DFT results

Q: What does hybrid DFT (HSE06) give for near-interface oxygen vacancy in a-SiO<sub>2</sub>/a-InGaZnO<sub>4</sub>, structural model 2 (1.7 Å into the amorphous SiO2 from interface 1) (remark: one site in one model; includes a wider rearrangement of the stack; this method missed its lab check)?
A: The transition level above valence band of amorphous InGaZnO4 (+2/0) is 2.25 eV.

Q: What does DFT (r2SCAN) give for V_O with added H near the a-Al<sub>2</sub>O<sub>3</sub>/a-InGaZnO<sub>4</sub> interface (0.4 Å into the amorphous Al2O3 from interface 2) (remark: one site in one model; one charge is only metastable; the passivant doesn't stay bonded at the defect; the defect moves or rebonds away from this site; includes a wider rearrangement of the stack; an unsure charge correction; its depth differs with its charge; the same calculation in HSE06 missed its lab check)?
A: The transition level above valence band of amorphous InGaZnO4 (+3/+2) is 4.00 eV and the transition level above valence band of amorphous InGaZnO4 (+3/+1) is 2.65 eV.

Q: What does TASK give for V_O with added H near the a-HfO<sub>2</sub>/a-InGaZnO<sub>4</sub> interface (2.0 Å into the amorphous InGaZnO4 from interface 2) (remark: one site in one model; a metastable level in HSE06; the passivant doesn't stay bonded at the defect; its depth differs with its charge; the same calculation in HSE06 missed its lab check)?
A: The transition level above valence band of amorphous InGaZnO4 (+2/+1) is 1.37 eV.